DFT results

LC-ωPBE-D3(BJ)/SMD//B3LYP-D4 run on oxidation of a model Si(100) site by H₂O₂ in water (Si-Si bond of SiHF-Si, edge of a Si10 cage with H caps), explicit solvation by 3 extra waters, 1 molar etchant, oxidation in more than one elementary step (remark: this method missed its lab check; in ωB97M-V/SMD it lies below a neighboring minimum, so is no barrier from that side) finished: Gibbs energy of the first transition state relative to the separated reactants (Si-O forms and H transfer, 25 °C) = 38.0 kJ/mol
PBE0-D3(BJ)/SMD//B3LYP-D4 run on aqueous-phase silicon–oxygen bond scission by H₃PO₄ in silicon oxynitride modeled as the Si(NHSiH₃)(OSiH₃)(OH)-OSiH₃ cluster, with 3 extra explicit water molecules and 1 M etchant, via an associative route (remark: this method missed its lab check; no saddle was found, so a constrained structure stands in for it) finished: Gibbs energy of the first transition state relative to the separated reactants (Si-O forms, 25 °C) = 49.6 kJ/mol
ωB97M-V/C-PCM//B3LYP-D4 run on Ge–Ge bond-breaking reaction between water and GeH₂(GeH₃)-GeH₃ (a cluster representing germanium) under aqueous conditions with NH₃ as the assisting species, adduct-free direct pathway, 1 M etchant, 3 added explicit waters (remark: this method missed its lab check; no saddle was found, so a constrained structure stands in for it) finished: Gibbs energy of the first transition state relative to the separated reactants (Ge-O forms, Ge-Ge breaks and H transfer, 25 °C) = 138.9 kJ/mol
ωB97M-V/SMD//B3LYP-D4 run on aqueous cleavage of the Sn-O bond of Sn(OH)3-OZn(OH)(H2O)2 (a cluster model of an oxide of In, Ga, Zn or Sn, such as IGZO or ITO) by H3PO4, 3 additional explicit water molecules, 1 M etchant, pathway in which the metal first binds the incoming group (remark: this method missed its lab check; no saddle was found, so a constrained structure stands in for it; includes the metal's uptake of water; the metal may hold too few waters; forms with a further bridge, which can be much lower, were left out) finished: Gibbs energy of the first transition state relative to the separated reactants (Sn-O forms, 25 °C) = -91.0 kJ/mol
ωB97M-V/SMD//B3LYP-D4 run on the aqueous cleavage of the W-O bond of WO2(OH)-OWO2OH (a cluster model of WO3) by H2PO4⁻, 3 further explicit waters, etchant at 1 mol/L, a path on which the metal first binds the new group (remark: this method missed its lab check; in ωB97M-V/SMD it lies below a neighboring minimum, so is no barrier from that side; includes the metal's uptake of water; the metal may hold too few waters; forms with a further bridge, which can be much lower, were left out) finished: Gibbs energy of the first transition state relative to the separated reactants (W-O forms and H transfer, 25 °C) = -26.9 kJ/mol
LC-ωPBE-D3(BJ)/SMD//B3LYP-D4 run on wet chemical oxidation of the Si-Si bond in silicon (cluster model Si(SiH₃)F₂-SiH₃) by aqueous HO₂⁻, explicit solvation by 3 extra waters, 1 molar etchant, oxidation in more than one elementary step (remark: this method missed its lab check; no saddle was found, so a constrained structure stands in for it) finished: Gibbs energy of the first transition state relative to the separated reactants (Si-O forms, 25 °C) = 22.8 kJ/mol
ωB97M-V/SMD//B3LYP-D4 run on OH⁻-induced Si–Si bond breaking in SiH(OSiH₃)₂–SiH₃ in water (cluster model for native silicon oxide), with 3 extra explicit water molecules and 1 M etchant, via an associative route (remark: this method missed its lab check; in ωB97M-V/SMD it lies below a neighboring minimum, so is no barrier from that side) finished: Gibbs energy of the first transition state relative to the separated reactants (Si-O forms and H transfer, 25 °C) = 35.7 kJ/mol, Gibbs energy of the third transition state relative to the separated reactants (H transfer, 25 °C) = -21.6 kJ/mol
ωB97M-V/C-PCM//B3LYP-D4 run on hydrolytic cleavage of the silicon–carbon bond of the low-k organosilicate model compound SiF₃-CH₃ by H₃O⁺ in aqueous acid, with 2 extra explicit water molecules and 1 M etchant, via an associative route (remark: this method missed its lab check; in ωB97M-V/SMD it lies below a neighboring minimum, so is no barrier from that side; probably too high, as the hydronium must stay beside the bond) finished: Gibbs energy of the first transition state relative to the separated reactants (Si-O forms, 25 °C) = 68.1 kJ/mol
ωB97M-V/C-PCM//B3LYP-D4 run on the aqueous cleavage of the Ge-Si bond of GeH(OH)2-SiH3 (a cluster model of SiGe) by HF, 3 further explicit waters, etchant at 1 mol/L, associative path (remark: this method missed its lab check; in ωB97M-V/SMD it lies below a neighboring minimum, so is no barrier from that side) finished: Gibbs energy of the first transition state relative to the separated reactants (Ge-F forms and 2 H transfers, 25 °C) = 51.8 kJ/mol, Gibbs energy of the third transition state relative to the separated reactants (2 H transfers, 25 °C) = 158.9 kJ/mol
ωB97M-V/SMD//B3LYP-D4 run on GeH₂(GeH₃)-GeH₃ + NH₃ reaction in water (Ge-Ge cleavage, Ge cluster model), adduct-free direct pathway, 1 M etchant, 3 added explicit waters (remark: this method missed its lab check; no saddle was found, so a constrained structure stands in for it; in ωB97M-V/SMD it lies below a neighboring minimum, so is no barrier from that side) finished: Gibbs energy of the first transition state relative to the separated reactants (Ge-N forms and Ge-Ge breaks, 25 °C) = 134.2 kJ/mol
ωB97M-V/C-PCM//B3LYP-D4 run on aqueous cleavage of the Si-O bond of Si(OH)-O at a corner of the cube Si8O12, whose other corners bear H (a cluster model of SiO2) by HF2⁻, with 3 extra explicit water molecules and 1 M etchant, via an associative route (remark: this method missed its lab check; in ωB97M-V/SMD it lies below a neighboring minimum, so is no barrier from that side) finished: Gibbs energy of the first transition state relative to the separated reactants (Si-F forms, 25 °C) = 13.3 kJ/mol
LC-ωPBE-D3(BJ)/SMD//B3LYP-D4 run on aqueous-phase water attack that breaks the Si-O bond of the Si oxynitride model cluster Si(NHSiH₃)(OSiH₃)(OH)-OSiH₃, associative pathway in pure water, 3 extra explicit H2O (remark: this method missed its lab check; in ωB97M-V/SMD it lies below a neighboring minimum, so is no barrier from that side) finished: Gibbs energy of the first transition state relative to the separated reactants (Si-O forms, 25 °C) = 48.5 kJ/mol, Gibbs energy of the second transition state relative to the separated reactants (H transfer, 25 °C) = 75.3 kJ/mol, Gibbs energy of the third transition state relative to the separated reactants (H transfer, 25 °C) = 77.0 kJ/mol, Gibbs energy of the fourth transition state relative to the separated reactants (Si-O breaks, 25 °C) = 76.1 kJ/mol
ωB97M-V/C-PCM//B3LYP-D4 run on the aqueous cleavage of the Sb-O bond of Sb(OH)2-OSb(OH)2 (a cluster model of the native oxide of a III-V compound of Sb) by acid hydrolysis with H3O⁺, 3 further explicit waters, etchant at 1 mol/L, associative path (remark: this method missed its lab check; in ωB97M-V/SMD it lies below a neighboring minimum, so is no barrier from that side; probably too high, as the hydronium must stay beside the bond) finished: Gibbs energy of the first transition state relative to the separated reactants (Sb-O forms, 25 °C) = 28.6 kJ/mol
ωB97M-V/SMD//B3LYP-D4 run on cleavage of the Ge–O bond by aqueous F⁻ in the GeH₂(SiH₃)-OH cluster model of SiGe, with 3 extra explicit water molecules and 1 M etchant, via an associative route (remark: this method missed its lab check; no saddle was found, so a constrained structure stands in for it) finished: Gibbs energy of the first transition state relative to the separated reactants (Ge-F forms, 25 °C) = 44.6 kJ/mol, Gibbs energy of the third transition state relative to the separated reactants (Ge-O breaks, 25 °C) = 84.1 kJ/mol
ωB97M-V/C-PCM//B3LYP-D4 run on cleavage of the Si–Si bond in the Si cluster model SiF₃-SiH₃ by aqueous OH⁻, with 3 extra explicit water molecules and 1 M etchant, via an associative route (remark: this method missed its lab check; no saddle was found, so a constrained structure stands in for it) finished: Gibbs energy of the first transition state relative to the separated reactants (Si-O forms, 25 °C) = 44.5 kJ/mol
LC-ωPBE-D3(BJ)/SMD//B3LYP-D4 run on Si-Si scission by F⁻(aq) (Si model cluster: SiH₂F-SiH₃), with 3 extra explicit water molecules and 1 M etchant, via an associative route (remark: this method missed its lab check; no saddle was found, so a constrained structure stands in for it) finished: Gibbs energy of the first transition state relative to the separated reactants (Si-F forms, 25 °C) = 31.3 kJ/mol, Gibbs energy of the third transition state relative to the separated reactants (Si-O forms, 25 °C) = 89.3 kJ/mol